Simulation summary

At the r2SCAN on r2SCAN+rVV10 geometries level, hexagonal 2H-WS2 (P63/mmc) with S sites 1% occupied by Sb (3.7×10²⁰ dopants/cm³) (ordered uncharged dopants in a bulk layered crystal, r2SCAN+rVV10-optimized lattice of the undoped material, spin-orbit effects ignored) (remark: not checked against measurements) shows a number of free holes contributed by each dopant atom of 1.
According to HSE06 on r2SCAN geometries, BAs (space group F-43m) doped with Zn to 2.3×10²¹ cm⁻³ (6.25% substitution of B) (neutral dopants in a periodic supercell, undoped r2SCAN lattice parameters, without SOC) (remark: not checked against measurements) has a number of free holes contributed by each dopant atom of 1 and a computed band gap of the pristine host of 1.825 eV.
At the LAK on r2SCAN geometries level, AlSb (F-43m) with Cd on 6.25% of the Al sites (1.1×10²¹ cm⁻³) (periodic array of neutral dopants, at the undoped r2SCAN+rVV10 lattice, no spin-orbit coupling) (remark: not checked against measurements) shows a number of free holes contributed by each dopant atom of 1.
According to LAK on r2SCAN+rVV10 geometries, hexagonal 2H-MoSe2 (P63/mmc) with Se sites 1% occupied by Sb (3.2×10²⁰ dopants/cm³) (ordered uncharged dopants in a bulk layered crystal, r2SCAN+rVV10-optimized lattice of the undoped material, spin-orbit effects ignored) (remark: not checked against measurements) has a number of free holes contributed by each dopant atom of 1.